First-principles data

MgZrO3 (R3c) by optB88-vdW (remark: doubtful) → electron effective mass m* 1.70 m0
CsSrSb (cesium strontium antimonide) (#129) by mBEEF → electron effective mass m* 0.27 m0
MgZnC (magnesium zinc carbide) (#129), 1/1 SL by r2SCAN meta-GGA (remark: doubtful) → electron effective mass m* 0.18 m0
CsAuSeS (Pmc21), 2 + 2 superlattice by r2SCAN meta-GGA → electron effective mass m* 0.59 m0
CeSnO4 (cerium tin oxide) (#123), 1/1 SL by r2SCAN+D3(BJ)-ATM → electron effective mass m* 0.32 m0
Rb2Pt3Se4 (rubidium platinum selenide) (#69) by DFT (PBEsol) → electron effective mass m* 0.64 m0
Al2NbVO8 (aluminum niobium vanadium oxide) (#216), 1/1 SL by DFT (PBEsol) (remark: doubtful) → electron effective mass m* 6.63 m0
PdNiTl2Cs2Se4 (#25), 1/1 SL by r2SCAN-L → electron effective mass m* 0.74 m0
wolframite-type MgWO4 (P2/c) by HISS → electron effective mass m* 2.21 m0
Cu2ScAlO4 (copper scandium aluminum oxide) (#166), 1/1 SL by DFT (PBEsol) → electron effective mass m* 0.60 m0
SrAsH (#160) by SCAN+rVV10 → electron effective mass m* 0.37 m0
tin monosulfide (#11) by rev-vdW-DF2 → electron effective mass m* 0.21 m0 [measured: SnS (orthorhombic, Pnma): electron mass = 0.45 m_e (density-of-states)]